{"compound": "trigonal CaI6Mn2", "space_group": "P-31m", "system": "Se(I), 1/18 substitution", "method": "r2SCAN+rVV10", "energy of substitution [eV]": 1.55}
{"compound": "tetragonal NbTiZn2", "space_group": "P4/mmm", "system": "neutral V(Nb), vs. pure elements, 32 atoms/cell", "method": "r2SCAN+SOC", "energy of formation [eV]": 2.17}
{"compound": "orthorhombic AsNb3P2", "space_group": "Fdd2", "method": "MACE-MPA-0 (machine-learned potential)", "remark": "without LO-TO splitting", "highest optical phonon frequency at Γ [1/cm]": 296}
{"compound": "tetragonal MnNi2", "space_group": "I41/amd", "system": "(001) slab, 21.5 Å thick film", "method": "DFT (PBEsol)", "density of states within about 0.2 eV of the Fermi energy [states/eV per atom]": 0.955, "spin polarisation of the electronic states near the Fermi level [%]": 34.42, "largest atomic spin magnetic moment [μB]": 3.668}
{"compound": "monoclinic OSeTe", "space_group": "P21/m", "system": "P(Se), 1/8 substitution", "method": "DSH", "remark": "doubtful", "calculated largest gap near EF [eV]": 1.034}
{"compound": "tetragonal CdK2S4Sn", "space_group": "I-42m", "system": "(001) slab, 13.4 Å thick film", "method": "HSE12s", "calculated min. direct gap [eV]": 1.127}
{"compound": "Y2PtSi3", "space_group": "P6/mmm", "system": "Au substituting for Pt, 1 in 4", "method": "r2SCAN+SOC", "density of states within about 0.4 eV of the Fermi energy [states/eV per atom]": 0.306}
{"compound": "Na2ScCrO4", "space_group": "P2/m", "system": "neutral O vacancy (3-fold site), 32-atom cell", "method": "PBEsol+DMFT", "maximum long-time d-shell magnetic moment in the paramagnetic phase [μB]": 3.687, "highest instantaneous on-site magnetic moment of the d electrons [μB]": 3.785}
{"compound": "monoclinic Se5Sn", "space_group": "C2/m", "method": "rVV10", "formation enthalpy [eV per atom]": -0.06}
{"compound": "Ti2AgAl3", "space_group": "P3m1", "system": "(11-20) surface, 5.8 Å film", "method": "EAM (force field)", "surface energy σ [J m⁻²]": 1.20}
{"compound": "tetragonal Nb4SiZn", "space_group": "P4/mcc", "system": "(101) slab, 3.9 Å thick film", "method": "HSE12", "remark": "doubtful: it includes the strain energy of another functional's geometry", "surface energy σ [J m⁻²]": 2.29}
{"compound": "tetragonal dimagnesium titanate", "space_group": "P4122", "system": "Ga(Ti), 1/4 substitution", "method": "mBJ", "cell spin magnetic moment [μB]": 1, "largest atomic spin magnetic moment [μB]": 0.451}
{"compound": "monoclinic AlAu8Pd2", "space_group": "C2/m", "method": "HSEsol", "density of states within about 0.4 eV of the Fermi energy [states/eV per atom]": 0.281}
{"compound": "rhombohedral Mo3Ta3W2", "space_group": "R-3m", "system": "neutral W(Mo), 32-atom simulation cell", "method": "r2SCAN+SOC", "density of states within about 0.4 eV of the Fermi energy [states/eV per atom]": 0.529}
{"compound": "rhombohedral As3Cd2KZn2", "space_group": "R-3m", "method": "CAM-B3LYP", "calculated largest gap near EF [eV]": 2.649, "calculated highest occupied to lowest unoccupied eigenvalue gap [eV]": 2.649}
{"compound": "tetragonal CuRh3", "space_group": "I4/mmm", "system": "(100) slab, 7.5 Å thick film", "method": "HSE06 hybrid DFT", "calculated energy gap [eV]": 0.00}
{"compound": "triclinic C3Hf2Zr2", "space_group": "P-1", "system": "neutral V(Zr), 28-atom simulation cell", "method": "r2SCAN meta-GGA", "mean outward relaxation of the nearest neighbours around the defect [Å]": 0.127, "largest host-atom relaxation distance [Å]": 0.159}
{"compound": "Al5CuRu4", "system": "(110)-oriented film, ~9 Å thick ({310} of the parent cubic lattice)", "method": "BEEF-vdW", "WF [eV]": 4.54}
{"compound": "Pt3S5Se", "system": "two-dimensional structure", "method": "HSE06 hybrid DFT", "calculated largest gap near EF [eV]": 2.525, "calculated highest occupied to lowest unoccupied eigenvalue gap [eV]": 2.525}
{"compound": "orthorhombic SSeTeZn3", "space_group": "Imm2", "method": "DFT (PBEsol)", "formation enthalpy [eV per atom]": -0.59}
{"compound": "orthorhombic B2NP", "space_group": "Pmc21", "system": "(110) slab, 5.0 Å thick film", "method": "HSE12", "calculated min. direct gap [eV]": 3.554}
{"compound": "Ba2PdAu3Zn4", "space_group": "P-4m2", "system": "neutral Au vacancy (5-fold site), 30-atom cell", "method": "DFT (PBEsol)", "density of states within about 0.4 eV of the Fermi energy [states/eV per atom]": 0.442}
{"compound": "hexagonal ErH3O3", "space_group": "P63/m", "system": "(0001) slab, 5.2 Å thick film", "method": "DFT (PBEsol)", "remark": "not the ground state; doubtful: the run may have ended in a false, metastable or unconverged electronic or spin state", "surface energy σ [J m⁻²]": 0.87}
{"compound": "NiRhF6", "space_group": "R-3", "system": "neutral Rh vacancy, 32-atom cell", "method": "DFT (PBEsol)", "remark": "doubtful: the moment doesn't fit the electron count, so bands are partly filled on this k-mesh", "density of states within about 0.4 eV of the Fermi energy [states/eV per atom]": 0.761, "spin polarisation of the electronic states near the Fermi level [%]": -49.47, "cell spin magnetic moment [μB]": 8.87, "largest atomic spin magnetic moment [μB]": 1.752}
{"compound": "ferrous pseudobrookite (FeTi2O5)", "system": "(001) slab, 5.0 Å thick film", "method": "r2SCAN meta-GGA", "ionisation energy [eV]": 3.86}
{"compound": "trigonal NbS2Se2Sn", "space_group": "P-3m1", "method": "r2SCAN+D3(BJ)", "unit-cell parameter a [Å]": 3.582, "c-axis length [Å]": 12.09}
{"compound": "rhombohedral Ag3KNa2P2", "space_group": "R-3m", "method": "optB86b-vdW", "calculated largest gap near EF [eV]": 0.636, "calculated highest occupied to lowest unoccupied eigenvalue gap [eV]": 0.636}
{"compound": "cubic Au4GeSb3", "space_group": "Pm-3m", "system": "In(Au) (next to 6 Sb), 1/16 substitution", "method": "HSE06 hybrid DFT", "density of states within about 0.4 eV of the Fermi energy [states/eV per atom]": 0.360}
{"compound": "W4MnCr7Ge2Si2", "space_group": "Fmm2", "method": "HSEsol", "density of states within about 0.4 eV of the Fermi energy [states/eV per atom]": 0.317, "spin polarisation of the electronic states near the Fermi level [%]": 12.46, "largest atomic spin magnetic moment [μB]": 3.451}
{"compound": "MnP-type zirconium monotelluride", "system": "(110) slab, 5.0 Å thick film", "method": "r2SCAN meta-GGA", "average nearest-neighbor distance [Å]": 2.861, "vertical distance between the film's topmost and bottommost nuclei [Å]": 5.025, "shortest interatomic distance [Å]": 2.848}
{"compound": "monoclinic AlRu2Sc8", "space_group": "Cm", "system": "Y(Sc) (5-fold site), 1/24 substitution", "method": "r2SCAN meta-GGA", "remark": "doubtful: the average over energy may be far from the value at the Fermi level itself, and can even change the other way", "density of states within about 0.4 eV of the Fermi energy [states/eV per atom]": 0.750}
{"compound": "orthorhombic BrCl3Zn2", "space_group": "Pmm2", "system": "Se(Cl) (site 3 of 3), 1/12 substitution", "method": "optB88-vdW", "cell spin magnetic moment [μB]": 1.001, "largest atomic spin magnetic moment [μB]": 0.508}